DFT results

r2SCAN meta-GGA predicts that an O vacancy with one H 4.1 Å away (charge 0; as H on metal; the missing O was bonded to 1 In and 2 Ga; the metals nearest to the vacant site are In at 1.7 Å, Ga at 2.3 Å, Zn at 2.3 Å, Zn at 3.8 Å and Ga at 3.8 Å) in low-density amorphous InGaZnO4 (4.75 g/cm³) (remark: not checked against measurements; a learned potential made the glass; this form is never the stable one in HSE06) has a standard deviation of the whole ESR pattern from In, Ga and H hyperfine splittings of 556.9 mT, a standard deviation of the whole ESR pattern from In, Ga and H hyperfine splittings (without the nucleus that adds most) of 6.2 mT and a participation ratio of the spin (as a share of a cell of about 170 atoms) of 0.029.